Computed values

| formula | space group | case | functional | result | lab value |
|---|---|---|---|---|---|
| Ba<sub>2</sub>MgSb<sub>2</sub>O<sub>8</sub> | C2/m | - | r2SCAN | calculated density 5.46 g cm⁻³; energy relative to competing phases 90 meV atom⁻¹; cohesive energy (E<sub>coh</sub>) 4.90 eV/atom | - |
| Al2S3 | Cc | - | r2SCAN | calculated density 2.29 g cm⁻³; cohesive energy (E<sub>coh</sub>) 4.45 eV/atom | Al2S3 (P61): cohesive energy 4.59 eV per atom (heats of formation); Al2S3 (wurtzite, P63mc): density 2.55 g/cm³ |
| Cr2MnC3 | P-62m, No. 189 | no spin | r2SCAN | calculated density 6.72 g cm⁻³; cohesive energy (E<sub>coh</sub>) 5.38 eV/atom; density of states at the Fermi energy 0.496 per eV per atom | - |
| ZnBe2N2 | R-3m | - | r2SCAN | calculated density 4.17 g cm⁻³; energy relative to competing phases 112 meV atom⁻¹; cohesive energy (E<sub>coh</sub>) 4.44 eV/atom | - |
| NbW<sub>2</sub> | I4/mmm | - | r2SCAN | calculated density 15.44 g cm⁻³; energy relative to competing phases 1 meV atom⁻¹; cohesive energy (E<sub>coh</sub>) 7.52 eV/atom; density of states at the Fermi energy 0.36 per eV per atom | - |
| W3Si2O13 | R-3 | - | r2SCAN | calculated density 5.24 g cm⁻³; energy relative to competing phases 47 meV atom⁻¹; cohesive energy (E<sub>coh</sub>) 6.40 eV/atom | - |
| Pb2ZrGeO6 | R3m | - | r2SCAN | calculated density 8.77 g cm⁻³; energy relative to competing phases 62 meV atom⁻¹; cohesive energy (E<sub>coh</sub>) 5.36 eV/atom | - |
| Zn<sub>5</sub>CrSn<sub>5</sub>N<sub>12</sub> | Pc | - | r2SCAN | calculated density 6.05 g cm⁻³; energy relative to competing phases 115 meV atom⁻¹; cohesive energy (E<sub>coh</sub>) 3.69 eV/atom | - |
| Cs2PbSi | P-42c | - | r2SCAN | calculated density 4.58 g cm⁻³; energy relative to competing phases 13 meV atom⁻¹; cohesive energy (E<sub>coh</sub>) 2.49 eV/atom | - |
| YGaAl | P6<sub>3</sub>/mmc | - | PBEsol | calculated density 5.14 g cm⁻³; energy relative to competing phases 5 meV atom⁻¹; density of states at the Fermi energy 0.35 per eV per atom | - |
| GdIn<sub>3</sub>O<sub>6</sub> | Ia-3 | - | r2SCAN | calculated density 7.19 g cm⁻³; energy relative to competing phases 58 meV atom⁻¹; cohesive energy (E<sub>coh</sub>) 5.09 eV/atom | - |
| Be<sub>2</sub>NbN<sub>3</sub> | Cc | - | r2SCAN | calculated density 4.39 g cm⁻³; cohesive energy (E<sub>coh</sub>) 5.86 eV/atom | - |